Simulation summary

Compound & Space group & Method & Remark & Result \\
\hline
ZrCu2Si2 & I4/mmm & DFT (r2SCAN) & - & E$_f$ -0.50 eV atom⁻¹ \\
Sc2MgO & P63/mmc & DFT (r2SCAN) & - & mean atomic volume 17.4 Å3/atom \\
Ag$_2$CdGeS$_4$ & #82 & r²SCAN+rVV10 & - & mean atomic volume 22.7 Å3/atom \\
ErMoF$_6$ & #225 & r²SCAN+U & 4f moments left out & maximum local magnetic moment 1.76 μ_B; net magnetization 0.00 T; lowest energy among non-FM spin configurations, referenced to FM -1 meV per magnetic atom \\